Calculated properties

DFT-PBEsol predicts that Mg4La in I4/m has a resistivity–mean free path product in the basal plane of 23.26 10⁻¹⁶ Ω m², a product of resistivity and electron mean free path along the c direction of 19.75 10⁻¹⁶ Ω m², a Poisson's ratio (Hill) of 0.256, a polycrystalline P-wave velocity of 4.625 km s⁻¹, a transverse sound velocity v_t of the polycrystalline aggregate of 2.650 km s⁻¹ and an elastic Debye temperature θ_D of 297.4 K. DFT-r2SCAN predicts that ZnHg5Se4Te2 in P3m1 (remark: without LO-TO splitting) has an ω_max(Γ) of 183 1/cm. BLYP predicts that trigonal Al2NP in P3m1 (+1% isotropic strain within the (0001) plane) has an average volume per atom of 16.3 Å^3/atom. DFT (LDA) gives trigonal TiNbNi2Zn2 in P-3m1 (20 GPa) an average volume per atom of 11.6 Å^3/atom. DFT-PBEsol gives monoclinic La2Ag2O5 in C2/m (2 GPa) a calculated VBM–CBM gap of 0.00 eV. DFT-r2SCAN predicts that cubic Ca3ZnO in Pm-3m has an enthalpy of formation of -1.33 eV per atom. rVV10 predicts that Zr3TiSe8 in R-3m has a B_0 of 34 GPa. DFT-r2SCAN gives rhombohedral palladium trifluoride (PdF3) in R-3c (under +3.6% shear between [1-100] and [11-20]) a nearest-neighbor distance averaged over all atoms of 2.004 Å, a minimum first-shell distance around Pd of 1.998 Å and a maximum distance from Pd to its first-shell neighbors of 2.016 Å.